DFT results

With DSH, we obtain for Ge_Si in SrCu2SiS4 (space group No. 121) (1/4 substitution) a calculated widest DOS gap near the Fermi level EF of 2.903 eV and a calculated E_LUMO − E_HOMO of 2.903 eV. In the lab, undoped SrCu2SiS4 (trigonal) shows a band gap of 3.04 eV.
With PBEsol, we obtain for Hf6BGe2 (space group No. 157) a DOS within ~0.4 eV of EF of 0.697 states/eV per atom.